First-principles data

| formula | system | theory | remark | result |
|---|---|---|---|---|
| surface reaction Ni(tmeda)Cl2(a) + Al(CH3)2(a) → Ni(tmeda)Cl(a) + Al(CH3)2Cl(a) on a slab of Al-terminated NiAl(100) | tmeda: tetramethylethylenediamine | harmonic transition-state theory on RPBE//rev-vdW-DF2 | the barrier may be far too high, as the path may not begin at the reactant's lowest pose; only an estimate, as no saddle converged | log10 of the forward rate constant in s⁻¹ at 200 °C, per site at unit coverages 6.3; log10 of the forward rate constant in s⁻¹ at 300 °C, per site at unit coverages 7.5; log10 of the forward rate constant in s⁻¹ at 400 °C, per site at unit coverages 8.3; log10 of the reverse reaction rate per site in s⁻¹ at unit coverages and 300 °C 6.5 |
| gas-phase activation of GeH4 by Rh(Me-amd)(CO)2 to give the oxidative addition product RhH(Me-amd)(GeH3)(CO)2 | Me-amd: N,N'-dimethylacetamidinate | ωB97X-D3(BJ) | - | reaction entropy ΔS_r (298 K, 1 bar) -138.1 J/(mol K); zero-point energy correction to the reaction enthalpy 5.4 kJ/mol |
| interstitial carbon close to the interface of nitridated SiO2 on the polar faces of 4H-SiC | 5.4 Å into the 4H-SiC from interface 2, the C face, (000-1), of 4H-SiC against nitrided SiO2, bonded to 1 C + 2 Si at charge +2, bonded to 4 Si at charge -2 | r²SCAN | one site in one model; the same calculation in HSE06 missed its lab check | U_eff = E(q+1) + E(q−1) − 2E(q) at q = +1 0.69 eV; U_eff = E(q+1) + E(q−1) − 2E(q) at q = 0 1.29 eV |
| substitutional F on the N site at the 180° domain wall lying in the (21-30) plane of wurtzite GaN | IDB* inversion domain boundary, kinks every 2½ unit cells, wall step by motion of these kinks, defect charge +2, 1 defect per 87 Å² of wall | PBEsol on r²SCAN+rVV10 geometries | not checked against measurements | pristine-wall migration barrier for the same area of wall 1.095 eV |
| MoO2F2* → MoOF2* + O* on Mo(110) already carrying 10.7 × 10¹⁴ NH/cm² | A = 1.12 nm² | r²SCAN+rVV10//rev-vdW-DF2 | the same calculation in rev-vdW-DF2 missed its lab check on clean surfaces' barriers; the layer rearranges into a higher form than its reference, and a lower one may exist; the barrier may be too high, as the path starts above the reactants' lowest state; the saddle has no imaginary mode on a rigid slab; the saddle is mainly another motion than the bond's breaking | activation energy from the adsorbed reactant 0.79 eV |
| amorphous ternary oxide containing indium and zinc in a mole ratio of 1 to 5 | O atom (bonded to 1 In and 3 Zn; 2.95 Å from the defect) at an O vacancy (charge +2; the missing O was bonded to 2 In and 2 Zn; nearest metals In at 2.2 Å, Zn at 2.2 Å, In at 2.4 Å, Zn at 2.5 Å and Zn at 3.2 Å) | HSE06 on r²SCAN geometries | such values missed their lab check; a learned potential made the glass; the structure isn't a minimum in HSE06 | ¹⁷O quadrupole coupling C_Q (eQV_zz/h) -1.92 MHz |
| Ir(111) with fcc-site O at one-quarter-monolayer coverage in a (2×2) arrangement | band of the rock of CH2 bonded to two C (mixed with the twist of CH2 bonded to C and Ir; bend of CH bonded to two C and Ru; the higher in wavenumber of 2 such; one mode per cell) at the reacting site after the step Ru(EtCp)2 → C14H17Ru* + H* (Ru(EtCp)2 dissociates at a C-H bond of an ethyl's CH3), simulation cell of 1.0 nm² | GGA-PBEsol | not checked against measurements; the product may have lower forms | infrared band strength per cell for out-of-plane polarisation 0.6 km/mol |
| amorphous In-Ga oxide (In:Ga = 1:5) | O atom (bonded to 3 Ga; 3.16 Å from the defect) at an O vacancy with one H 3.2 Å away (charge -1; as H on metal; the missing O was bonded to 3 Ga; the metals nearest to the vacant site are Ga at 1.6 Å, In at 1.8 Å, Ga at 2.1 Å, Ga at 3.1 Å and Ga at 3.4 Å) | r²SCAN | such values missed their lab check; a learned potential made the glass; metals trap two of the electrons, and in HSE06 such forms are almost never as stable as charge +1 | ¹⁷O quadrupole coupling C_Q (eQV_zz/h) 5.27 MHz; asymmetry parameter η of the electric field gradient tensor 0.23 |
| CH2CCH2 adsorbed on Si-terminated NiSi2(111) precovered with 2.6 Si per nm² | 1.15 nm² cell | RPBE//rev-vdW-DF2 | the same calculation in rev-vdW-DF2 missed its lab check on clean surfaces; the surface itself rearranges | adsorption energy E_ads (negative = bound) -1.28 eV; coverage-induced change in adsorption energy from the clean surface (positive if weaker) -0.11 eV |
| CH2C(CH)CH* → CH2CCH* + CH* on Al/Ru-terminated RuAl(110) | - | harmonic transition-state theory on r²SCAN+rVV10//rev-vdW-DF2 | the same calculation in rev-vdW-DF2 missed its lab check on barriers; the slab's lower magnetic state isn't used | log10 k_fwd (s⁻¹) at 200 °C 10.8; log10 k_fwd (s⁻¹) at 300 °C 11.2; log10 k_fwd (s⁻¹) at 400 °C 11.5; log10 of the reverse reaction rate per site in s⁻¹ at unit coverages and 300 °C 3.2 |
| Ge | substitutional silicon dopant neighboring a substitutional nitrogen dopant (Si_{Ge}–N_{Ge}), at the measured lattice, charge 0, spin 1/2, about Cs symmetry, nucleus: N with 1 Si at 1.80 Å and 2 Ge at 1.99 to 2.00 Å, part of the defect, 3.02 Å from the atom with the most spin | HSE | - | isotropic hyperfine parameter A_iso of ¹⁴N 39.8 MHz; dipolar hyperfine coupling T of ¹⁴N (A∥ = A_iso + 2T) 3.42 MHz; ¹⁴N nuclear quadrupole coupling constant -3.70 MHz; η_Q 0.29; net spin within the atom's Voronoi cell 0.094 electrons; s-orbital spin population in the atom's PAW sphere 0.013 electrons |
| α-Bi2Se3 | copper at an interstitial site (Cu_{i}) | r²SCAN+rVV10 | - | Bader charge on Cu for defect charge state q = +1 0.41 e |